{"compound": "TlCu2GaS4", "space_group": "I-42m", "method": "HSE06 hybrid DFT", "theoretical bandgap [eV]": 0.6}
{"compound": "C₁₃H₁₃N₃O₂S", "space_group": "P-1", "method": "r²SCAN+rVV10", "theoretical bandgap [eV]": 2.8}